Calculated properties

Crystal  Symmetry  System  Functional  Remark  Result
Ni(111) (one adatom)  -  reaction Ni(HCOO)* + HCOOH(g) → Ni(HCOO)2* + 0.5 H2(g) at the added Ni atom (originally bonded to 3 Ni), simulation cell with a 1.30 nm² cross-section parallel to the surface  r²SCAN+rVV10  not checked against measurements; a state may be metastable  reaction energy of ligand uptake -1.35 eV
Al(N(CH3)2)3 adsorbed on Al/Ni-terminated NiAl(110) precovered with 3.7 PF3 per nm²  -  1.64 nm² of surface per periodic cell  rev-vdW-DF2  the layer rearranges into a higher form than its reference, and a lower one may exist  shortest adsorbate-to-substrate Al–Ni bond distance 2.41 Å; nearest-neighbor distance from adsorbate Al to surface Al 2.88 Å; shortest adsorbate-to-substrate N–Al bond distance 2.02 Å; maximum Al-N bond length within the adsorbate 1.99 Å; maximum C-N bond length within the adsorbate 1.48 Å
α-alumina  -  substitutional osmium impurity at the aluminum site (Os_{Al}), charge +2, spin 3/2, about C3 symmetry, nucleus: Os with 6 O at 1.91 to 1.96 Å, part of the defect and with the most spin  DD-PBE0 on HSE06 geometries  transition-metal guests' couplings missed their lab check; the orbital term is left out, and may be large; the isotropic part lacks core polarization  axial part b of the ¹⁸⁹Os hyperfine interaction (A∥ = a_iso + 2b) 0.80 MHz
hexagonal lanthanum oxide  P-3m1  substitutional zinc impurity at the lanthanum site (Zn_{La}), charge +2, spin 3/2, about C3v symmetry, nucleus: La with 7 O at 2.32 to 2.78 Å, 5.33 Å from the atom with the most spin, mean of 3 alike  r²SCAN on HSE06 geometries  a lower, rearranged state exists; the ground state is unsure  spin-up minus spin-down electron count in the atom's Voronoi cell 0.001 electrons
parallel-plate capacitor of wurtzite-type Al0.67Sc0.33N(0001) with both Pt(111) plates grounded  -  8 cation planes thick, ordered alloy with zigzag chains of the rarer cation, fcc Pt strained to fit the film, abrupt single-domain model, with Ru in place of the metal of the electrode's first plane at its top interface, at the bottom electrode  PBEsol with a finer k-mesh on r²SCAN+rVV10 geometries  the same calculation in r2SCAN+rVV10 missed its lab check; an electrode reconstructed; includes any change in the interface's bonding  electron barrier change ΔΦ_n upon polarization switching (away from the electrode minus toward it) -0.39 eV
4H-silicon carbide  -  beryllium-magnesium pair (Be_{Si}–Mg_{Si}), 4H polytype, charge -1, spin 1/2, on the hexagonal site of Si and the hexagonal site of Si, about C1 symmetry, nucleus: C with 1 Be at 1.78 Å, 2 Si at 1.86 Å and 1 Mg at 2.19 Å, 3.6 Å from the atom with the most spin  HSE06  may be spin-contaminated  smallest-magnitude principal value of the ¹³C hyperfine tensor -14.5 MHz; intermediate-magnitude principal value of the ¹³C hyperfine tensor -19.1 MHz; principal ¹³C hyperfine coupling constant of largest magnitude 61.1 MHz; core contribution to A_iso(¹³C) -28.8 MHz
initially bare amorphous InGaZnO4, with O replaced by 2 F at 0.9 per nm²  -  recoil ejection of F from the surface, kick along the outward normal to the F atom, which has 1 F-In and 1 F-Ga bonds to the surface and is outermost, 1.16 nm² cell at 0 K  r2SCAN  a learned potential made the glass  F–In bond length to the surface before the recoil 2.12 Å; F–Ga bond length to the surface before the recoil 1.94 Å; atoms-in-molecules (AIM) charge on the kicked F before the impulse -0.75 e; mean partial charge from Bader analysis on the gallium attached to it before momentum transfer 1.93 e; mean partial charge from Bader analysis on the indium attached to it before momentum transfer 1.85 e
non-crystalline In–Ga–Zn oxide with [In]:[Ga]:[Zn] = 2:3:1  -  O atom (neighbours In at 2.10 Å (which has 5 O), In at 2.13 Å (5 O), In at 2.22 Å (6 O), In at 2.31 Å (6 O)), defect-free, melt-quenched sample 2, broadened by 1 eV, energy scale aligned to the experimental peak of ZnO  LAK with a full core hole on r²SCAN geometries  not checked against measurements; a learned potential made the glass  cross section at the 1st of 3 maxima in the O K-edge NEXAFS spectrum 1.03 Mb; O K-edge absorption cross section at the 2nd of 3 peaks 0.88 Mb; oxygen K-edge X-ray absorption cross section at peak 3 of 3 0.38 Mb
the reaction CH3CH2I* → C2H5* + I* on Mo(110) precovered with 2.7 CH2CHCH2 per nm²  -  1.12 nm² cell  harmonic transition-state theory on rev-vdW-DF2  this method missed its lab check on clean surfaces' barriers; any barrier to entering the layer is left out  log10(s_r) at 300 °C, with s_r the reactive sticking coefficient without blocking by the layer 0.0
the reaction Hf(cyclo[CCHCHCHCH])Cp(NH)* → Hf(cyclo[CCHCHCHCH])(NH)* + (Cp)* on Hf/N-terminated HfN(100)  -  -  r²SCAN+rVV10//rev-vdW-DF2  this method puts whole depositions too far uphill  energy change of the surface reaction, each species adsorbed on its own 0.52 eV
ZnS  F-43m  N on S's site at the Zn core of the 30° Shockley partial, Burgers vector 1/6⟨112⟩, line along ⟨110⟩, glide plane (111), core structure: glide set, unreconstructed, one defect per 15.2 Å of line  HSE06 on r²SCAN geometries  the same calculation in r2SCAN missed its lab check in Si; includes the potential of a charged line, which depends on the cell  binding energy to the dislocation (positive = attractive) at a Fermi level 1.05 eV above the VBM 0.89 eV; binding energy to the dislocation (positive = attractive) at a Fermi level 2.42 eV above the VBM 0.89 eV
hydroxylated monoclinic-phase HfO2(-111) slab with 2.3 on-top OH, 2.3 bridging OH and 2.3 H2O per nm²  -  reaction O-H* + AlMe3 → O-AlMe2* + CH4 (first ligand exchange), cell cross-section 1.31 nm² parallel to the surface  r²SCAN+rVV10  -  transition-state interatomic distance of the H–C bond made in the reaction 1.37 Å; transition-state interatomic distance of the Al–O bond made in the reaction 1.83 Å; R(O-H) in the transition-state geometry, bond broken 1.26 Å; R(Al-C) in the transition-state geometry, bond broken 2.11 Å; lower bound on ν‡ (imaginary mode, absolute value) 948 cm-1